Calculated properties

Within r²SCAN, AlZnMg₂ (Pmmm) is found to have an interband contribution to ε2 at 3 eV of 7.0 and an interband contribution to ε2 at 5 eV of 1.3.
Within r²SCAN, CuPt₃Ca₄ (Pmm2) is found to have a minimum platinum–copper bond distance d_min of 2.53 Å, a smallest platinum–platinum separation d_min of 2.76 Å and a minimum calcium–platinum bond distance d_min of 2.92 Å.